First-principles data

monoclinic ordered Zr0.5Hf0.5SeTe in #10, +1.5% uniaxial deformation along [100] by rVV10 => calculated E_g 0.0 eV
monoclinic ordered Ba0.25Sr0.75AuSn in #12 by vdW-DF2 => calculated E_g 0.0 eV
Sc2Te3 in Fddd, at 1.5 GPa by DFT-HSE06 => calculated E_g 0.5 eV
tetragonal Na2LiSbS4 in #82, I-4 site ordering, fraction of unlike pairs = 100% by GW (G0W0@r2SCAN) => calculated E_g 4.0 eV
monoclinic Sc6Co3AsP2 in #5, at 2.5 gigapascals by DFT-HSE06 => calculated E_g 0.0 eV
CoIr6Al in P4/mmm by DFT-PBEsol => calculated E_g 0.0 eV
orthorhombic NbW2Ge2Si4 in #42, -2.25% uniaxial deformation along [010] by PBEsol+DMFT => calculated E_g 0.0 eV
tetragonal NbAlMo6 in #123 by DFT-HSE06 => calculated E_g 0.0 eV
hexagonal TiAuAl in #194, (10-10) biaxial strain, ε = -0.75% by DFT-PBEsol => calculated E_g 0.0 eV
Ca4ZnO5 in I4 by N12-SX => calculated E_g 4.9 eV
triclinic C32H34N2O2S2 in #2, at 3 gigapascals by DD-PBE0 => calculated E_g 1.9 eV
tetragonal Ti3FeAl4 in #123 by DFT-r2SCAN => calculated E_g 0.0 eV